Within HSE06, Si-site Ni (NiSi) in 4H-SiC in P63mc, #186 (4H polytype, charge -1, spin 3/2, on the hexagonal site of Si, about C3v symmetry, nucleus: Si with 4 C at 1.85 to 1.90 Å, 3.08 Å from the atom with the most spin, mean of 3 alike) (remark: the isotropic part lacks core polarization) is found to have an isotropic ²⁹Si hyperfine coupling a of -0.38 MHz and an axial ²⁹Si hyperfine coupling b (A∥ = a + 2b) of -0.53 MHz.

Within HSE06, Sn on Si's site next to a vacancy of O in alpha-quartz SiO2 in P3221 (charge +1, spin 1/2, about C1 symmetry, nucleus: Si with 4 O at 1.60 to 1.62 Å, 3.29 Å from the atom with the most spin) (remark: this charge is never the stable one; the isotropic part lacks core polarization) is found to have an isotropic ²⁹Si hyperfine coupling a of -16.8 MHz and an axial ²⁹Si hyperfine coupling b (A∥ = a + 2b) of -1.85 MHz.

Within HSE06, the Sb–Zn complex (SbSi–ZnSi) in Si-I (charge 0, spin 1/2, about Cs symmetry, nucleus: Si with 3 Si at 2.33 to 2.36 Å and 1 Zn at 2.40 Å, with the most spin, mean of 2 alike) (remark: probably depends on the cell's size; the isotropic part lacks core polarization) is found to have an isotropic ²⁹Si hyperfine coupling a of -58.9 MHz and an axial ²⁹Si hyperfine coupling b (A∥ = a + 2b) of -22.9 MHz.

Si-site Hf (HfSi) in beta-Si3N4 (charge -1, spin 1/2, about Cs symmetry, nucleus: Si with 4 N at 1.65 to 1.75 Å, 3.06 Å from the atom with the most spin, mean of 2 alike) was studied in r²SCAN on HSE06 geometries (remark: the isotropic part lacks core polarization), where its isotropic ²⁹Si hyperfine coupling a equals -66.4 MHz and its axial ²⁹Si hyperfine coupling b (A∥ = a + 2b) equals -3.16 MHz.